isolated neutral Mo–Ir diatomic system, lowest electronic state found, relative to the separate atoms by scalar-relativistic CCSD(T) (remark: not checked against measurements) → E_int at R = 0.9 Å 391.8 eV, E_int at R = 1 Å 234.2 eV
gaseous Al(SiH3)2⁻, singlet, anion of: bis(silyl)aluminium by ωB97X-D3(BJ) → Hirshfeld partial charge on aluminum -0.22 e, Hirshfeld charge on each silyl ligand -0.39 e
the gas-phase dissociation BCl2(NCO)⁺ → BCl2 + NCO⁺ by ωB97M-V//ωB97X-D3(BJ) (remark: not checked against measurements) → D(0 K) 6.21 eV
HCl on the Si(100)-(2×1):Cl surface, one Cl on every dimer atom, coverage 0.85 per nm², intact by rev-vdW-DF2//r2SCAN+rVV10 (remark: not checked against measurements) → adsorption energy, defined as E(adsorbate/surface) − E(surface) − E(free adsorbate) -0.13 eV
reaction Ti(CH3CH(CH3)O)4(g) + 2 SiCl4(g) + 2 H2(g) → TiSi2(s) + 4 CH3C(CH3)O(g) + 8 HCl(g) by r2SCAN+rVV10//rev-vdW-DF2 (remark: this method missed its lab check, putting depositions too far uphill) → ΔE_elec of reaction 12.46 eV, Gibbs free energy of reaction at 200 °C and 1 bar partial pressure of each gas 6.43 eV, Gibbs free energy of reaction at 300 °C and 1 bar partial pressure of each gas 5.31 eV, Gibbs free energy of reaction at 400 °C and 1 bar partial pressure of each gas 4.20 eV
the gas-phase reaction GeH3(OtBu) → GeH2 + tBuOH by transition-state theory on CCSD(T)//PBE0-D3(BJ) (remark: not checked against measurements) → log10 k_uni (s⁻¹) in the high-pressure limit at 200 °C -12.4, log10 k_uni (s⁻¹) in the high-pressure limit at 300 °C -7.9, log10 k_uni (s⁻¹) in the high-pressure limit at 400 °C -4.7
bare NiAl(110), surface Ni atom (bonded to 6 Al and 4 Ni, and to C and S of the adsorbate; 0.1 Å below the adsorbate-free surface's top heavy atom) beside intact adsorbed COS, coverage 1.08 per nm² by r2SCAN on r2SCAN+rVV10 geometries (remark: at best metastable, as a reacted form is lower) → Bader atomic charge q(Ni) in the electronic ground state -1.12 e, Bader charge of Ni with the core hole (hole charge included) -0.43 e
the gas-phase reaction GeF4(PMe3) → GeF4 + PMe3 by ωB97M(2)//PBE0-D3(BJ) (remark: not checked against measurements) → BDE_298 72.4 kJ/mol
initially bare Cu(111), after adding 9.1 Cl per nm², one impact of a neutral 25 eV Ar atom, incident along the normal, aimed at a point 0.1 Å from the middle of the widest gap between the top atoms, on a line that passes 0.09 Å from Cu 0.5 Å below the top and 1.39 Å from Cu 2.5 Å below the top, slab at 0 K, depths below the host's highest atom, negative above it by r2SCAN molecular dynamics (remark: one trajectory, not a mean) → projectile depth at 46.6 fs -1.19 Å, projectile depth at 62.5 fs -1.79 Å, projectile depth at 79.1 fs -2.44 Å, projectile depth at 95.2 fs -3.09 Å, projectile depth at 111.1 fs -3.74 Å
O vacancy in monoclinic HfO2(010) stack with TiN(001) electrodes and 7.5 extra O per nm², 4.1 Å from the electrode's outer plane at interface 1, in the monoclinic HfO2, at a site bonded to 3 Hf, 9.4×10¹³ per cm² by LAK (remark: one site in one model; the defect moves or rebonds away from this site; includes another atom's leaving its site; only metastable here; includes a wider rearrangement of the stack; not checked against measurements) → E^f at EF of the metal electrode, vs. O2 molecules 1.87 eV, gettering energy of this site's O into the electrode on an inner N site, the N moving towards the interface or into it (negative if exothermic) 1.30 eV, scavenging energy for moving this site's O into an existing N vacancy in the electrode (negative = favourable) -3.31 eV, E(O moved to nearer interface) − E(O at this site) -0.38 eV
octafluorocyclobutane adsorbed on bare Cu2O(111), coverage 0.81 per nm², intact by r2SCAN+rVV10 (remark: the surface is metastable, as it has a lower form) → adsorption-induced deformation energy of the surface 0.02 eV, deformation energy of the adsorbate 0.01 eV, interaction energy (E_int) of the distorted fragments, adsorbate and surface -0.54 eV, nonlocal vdW term of the adsorption energy -0.37 eV
CaPdIn4 (Cmcm, orthorhombic), r2SCAN structure, axes a < c < b by PBEsol → areal ballistic conductance for transport normal to the (001) plane 0.453 ×10¹⁵ S/m², areal ballistic conductance for transport normal to the (100) plane 0.530 ×10¹⁵ S/m², areal ballistic conductance for transport normal to the (010) plane 0.401 ×10¹⁵ S/m², areal ballistic conductance for transport normal to the (110) plane 0.527 ×10¹⁵ S/m², areal ballistic conductance for transport normal to the (101) plane 0.507 ×10¹⁵ S/m², areal ballistic conductance for transport normal to the (011) plane 0.460 ×10¹⁵ S/m²
initially clean W(110) after adsorption of 10.6 Cl atoms per nm², removal of one surface atom as WCl5(g), 0.85 nm² cell by RPBE//r2SCAN+rVV10 (remark: not checked against measurements; an upper bound) → E_rem, lowest value among the sites found, any ligands sourced from the surface 4.19 eV
gas-phase unimolecular decomposition of the PCl3 cation to PCl2 + Cl⁺ by ωB97M-V//ωB97X-D3(BJ) (remark: not checked against measurements) → D(0 K) 6.52 eV
adatom of Au on the S face of free-standing Janus 2H-MoSSe monolayer by HSE06 (remark: such sites, shapes and spins missed their lab check) → height of the Au atom above the outermost atomic plane (q = 0) 2.36 Å, q_Bader(Au), charge state 0 -0.04 e, μ_spin, net, at charge -1 0.0 Bohr magnetons, d(Au–S) to the nearest neighbour at q = -1 2.79 Å, height of the Au atom above the outermost atomic plane (q = -1) 2.13 Å, q_Bader(Au), charge state -1 -0.22 e
the gas-phase protolysis Ni(CH2CHCH2)Cp + HI → Ni(CH2CHCH2)I + CpH by ωB97X-D3(BJ) → length of the new hydrogen–carbon bond in the second reaction product 1.11 Å, MBO(H–C) for the new bond in the second product 0.92